Simulation summary

rev-vdW-DF2 gives the band of the antisymmetric deformation of CH3 bonded to C (mixed with the antisymmetric deformation of CH3 bonded to O; 2 modes per cell) at the reacting site after the step O-H* + Si(nPr)(OMe)3 → O-Si(nPr)(OMe)2* + MeOH on α-cristobalite SiO2(101) with 4.9 single silanols per nm² (1.6 nm² cell) (remark: not checked against measurements; the product may have lower forms) an infrared intensity (per cell, field normal to the surface) of 11 km/mol.
PBEsol gives the band of the Si-Si stretch of Si bonded to C, two Cl and Si (mixed with the symmetric Si-Cl stretch of Cl bonded to Si; motion of the slab's own bonds; one mode per cell) at the reacting site after the step Si-H* + Si(nPr)Cl3 → Si-Si(nPr)Cl2* + HCl on dimerized Si(100) slab (2×1 reconstruction, one terminal H per dimer atom) (1.2 nm² cell) (remark: not checked against measurements; the product may have lower forms) an infrared intensity (per cell, field normal to the surface) of 0.3 km/mol.